[WC] Tl2Au2Se3S (space group Amm2): average DOS within approximately ±0.2 eV of the Fermi level = 0.089 states/eV per atom
[rSCAN] monoclinic Al2SeSCl2 (space group Pm): theoretical band gap = 4.12 eV